Task: estimate the r²SCAN+rVV10 result for MgSn$_3$Te$_4$ (space group R3m).
Answer: incompressibility 36 GPa

Q: What does r²SCAN give for GdMnNi$_2$Sb$_2$ (space group I$\bar{4}$2d)?
A: The incompressibility is 97 GPa.